{"compound": "amorphous InGaZnO4 of low density (5.53 g/cm³)", "system": "O atom (bonded to 1 In and 2 Ga; 2.77 Å from the defect) at an O vacancy (charge +2; the missing O was bonded to 1 In, 2 Ga and 1 Zn; nearest metals Ga at 2.1 Å, Ga at 2.2 Å, In at 2.5 Å, Zn at 2.8 Å and Ga at 3.7 Å)", "method": "LAK on r2SCAN geometries", "remark": "such values missed their lab check; a learned potential made the glass", "¹⁷O NMR quadrupolar coupling parameter C_Q [MHz]": 4.98}
{"compound": "the gas-phase dissociative ionization e⁻ + WH5 → WH4⁺ + H + 2 e⁻", "method": "B2GP-PLYP-D3(BJ)//ωB97X-D3(BJ)", "remark": "not checked against measurements", "thermodynamic energy threshold E_thr at 0 K [eV]": 11.17}
{"compound": "aqueous-phase Si–N bond cleavage by H2O in the silicon nitride model cluster Si(NHSiH3)(NH2)2-NHSiH3", "system": "3 additional explicit water molecules, pure water, associative mechanism", "method": "LC-ωPBE-D3(BJ)/SMD//B3LYP-D4", "remark": "this method missed its lab check; in ωB97M-V/SMD it lies below a neighboring minimum, so is no barrier from that side", "free energy of the H-transfer transition state TS3 relative to the isolated reactants at 25 °C [kJ/mol]": 25.9, "ΔG‡ of TS4 (Si–N bond scission) measured from the separated reactants at 25 °C [kJ/mol]": 10.9}
{"compound": "a-HfO2 surface, F surface density 6.7 nm⁻²", "system": "reaction Hf(acac)3* + F* + Sn(acac)2(g) → Hf(acac)4* + SnF(acac)(g) at a top Hf atom (originally bonded to 5 F and 1 O), 1.19 nm² surface cell", "method": "r2SCAN+rVV10", "remark": "not checked against measurements; a state may be metastable; crowded by its periodic images; one patch of a glass that a learned potential made; the surface is metastable, as it has a lower form", "reaction energy of ligand uptake [eV]": 0.03}
{"compound": "Rh2Si", "space_group": "No. 62", "method": "r2SCAN + SOC", "remark": "not checked against measurements", "resistivity–mean free path product for transport along a, constant-λ approximation [×10⁻¹⁶ Ω m²]": 16.4, "b-axis ρ₀λ figure of merit in the constant-mean-free-path approximation [×10⁻¹⁶ Ω m²]": 16.4, "product of bulk resistivity and electron mean free path for current along c, with constant mean free path [×10⁻¹⁶ Ω m²]": 12.5, "directionally averaged resistivity–mean free path product, constant-λ approximation [×10⁻¹⁶ Ω m²]": 14.9}
{"compound": "(22-41) twin boundary in WC-type WC", "method": "PBEsol + SOC + Landauer transport", "remark": "the same calculation in r2SCAN missed its lab check on pure metals' clean boundaries", "Sharvin-corrected specific resistance [fΩ m²]": 11.4, "mean electron reflectance [%]": 75.8, "Landauer conductance per unit area [×10¹⁵ S/m²]": 0.06654}
{"compound": "gas-phase dissociation WO2H(OiPr) → WO2H + OiPr", "method": "r2SCAN-D4//ωB97X-D3(BJ)", "remark": "not checked against measurements", "bond dissociation energy at 0 K [eV]": 5.05}
{"compound": "a vacancy of Hf beside a vacancy of S in free-standing monolayer 1T-HfS2", "method": "HSE06", "remark": "such values missed their lab check", "(+2/0) level relative to the valence band maximum [eV]": 0.57, "(+2/0) level's depth below the conduction band minimum [eV]": 1.61, "(+2/0) transition level referenced to vacuum [eV]": -6.49, "(0/−2) level relative to the valence band maximum [eV]": 1.66, "(0/−2) level's depth below the conduction band minimum [eV]": 0.52, "(0/-2) transition level referenced to vacuum [eV]": -5.40}
{"compound": "CH2* dissociation to CH* + H* on Si-terminated RhSi(011), a MnP-type structure indexed with b < a < c", "method": "harmonic transition-state theory on RPBE//rev-vdW-DF2", "log10 kf(200 °C) in s⁻¹": -0.9, "log10 kf(300 °C) in s⁻¹": 1.6, "log10 kf(400 °C) in s⁻¹": 3.3, "log10 of the reverse rate coefficient in s⁻¹ per surface site at 300 °C, for unit coverages of the reacting species": 7.0}
{"compound": "CaPtGa", "space_group": "Pnma", "system": "r2SCAN structure, axes b < a < c", "method": "r2SCAN + SOC", "Sharvin conductance per unit area through the (001) plane [×10¹⁵ S/m²]": 0.290, "Sharvin conductance per unit area through the (100) plane [×10¹⁵ S/m²]": 0.395, "Sharvin conductance per unit area through the (010) plane [×10¹⁵ S/m²]": 0.532, "Sharvin conductance per unit area through the (110) plane [×10¹⁵ S/m²]": 0.522, "Sharvin conductance per unit area through the (101) plane [×10¹⁵ S/m²]": 0.370, "Sharvin conductance per unit area through the (011) plane [×10¹⁵ S/m²]": 0.478}
{"compound": "amorphous Al2O3 with 7.2 OH per nm²", "system": "Al atom (bonded to C and 2 Cl, and to O of the surface) of intact adsorbed AlMeCl2, coverage 0.90 per nm²", "method": "HSE06 ΔSCF on r2SCAN+rVV10 geometries", "remark": "its lab check passed, but had no case like this; one small patch, and a learned potential made the glass; the surface is metastable, as it has a lower form", "ΔBE(Al 2p3/2) vs. the substrate peak [eV]": 0.35}
{"compound": "wurtzite GaN alloyed with Ca and Zr at 16.7% and 16.7% of the cation sites, respectively", "system": "no applied stress, one quasirandom Ga32Ca8Zr8N48 supercell, lowest-energy route found for polarity inversion of 48 f.u., path unconstrained", "method": "HSE06 on r2SCAN+rVV10 geometries", "remark": "not checked against measurements", "barrier height for polarization switching [meV per formula unit]": 58.9}
{"compound": "hydroxylated α-cristobalite SiO2(101) (single silanols, 4.9 OH/nm²)", "system": "Cl atom (in Cl4Ta; bonded to Ta; accepting an H bond from O; one of 3 alike) of the adsorbed product of the step O-H* + TaCl5 → O-TaCl4* + HCl, coverage 0.61 × 10¹⁴ cm⁻²", "method": "r2SCAN+rVV10", "remark": "the product may have lower forms", "Cl–Ta bond length [Å]": 2.37, "H···acceptor distance of the hydrogen bond accepted from O [Å]": 2.25, "height along the surface normal, measured from the adsorbate-free slab's topmost heavy atom [Å]": 1.2}
{"compound": "2-atom Mo cluster on bare Si0.5Ge0.5(100), with buckled dimers (p(2×2))", "system": "most stable structure located, not reacted with the substrate", "method": "rev-vdW-DF2", "remark": "the same calculation in r2SCAN+rVV10 missed its lab check; may include a change of the surface itself; an atom lies within the surface; rests on an intact structure that is metastable against reacting with the surface", "−E_form per atom of the adsorbed cluster, relative to isolated adatoms (positive = stable) [eV]": 0.52, "energy to remove one atom from the cluster as an isolated adatom [eV]": 1.05}
{"compound": "bare (0001) face of ruthenium", "system": "reaction HfI4 → HfI3* + I* at a full inhibitor layer of ethanol (bound by EtOH → C2H5O* + ½ H2; 5.7 per nm²), at a gas pressure of 10 Pa, in a 1.57 nm² simulation cell", "method": "transition-state theory on r2SCAN+rVV10", "remark": "not checked against measurements; from a constrained structure, not a true saddle; includes a rearrangement of the surface; other bonds change too; the inhibitors move aside, over an unknown barrier; the top may be a constrained point on the way into the layer; with estimated vibrations", "Arrhenius activation energy at 250 °C, relative to the adsorbed state [eV]": 1.08, "log10 of the frequency factor for reaction of the adsorbed molecule in s⁻¹ at 250 °C": 13.4, "log10[k(250 °C)/s⁻¹] for the adsorbed precursor state reacting": 2.9, "log10 of the probability of reaction per gas-surface collision at 250 °C": -10.4}
{"compound": "complex formation equilibrium [Al(H2O)6]³⁺ + C7H3NO4²⁻ ⇄ [Al(C7H3NO4)(H2O)3]⁺ + 3 H2O in aqueous medium", "system": "ligand, in any protonation state: dipicolinate", "method": "r2SCAN-D4/SMD//B3LYP-D4 with no outer waters", "remark": "the same calculation in ωB97M-V/SMD missed its lab check; the method's mean absolute error on like measurements is 8.8 log units", "log K for binding at 25 °C": 27.8}